Task: estimate the r2SCAN+rVV10 result for trigonal WReS3Se [P3m1, No. 156].
Answer: ΔE_f -0.61 eV per atom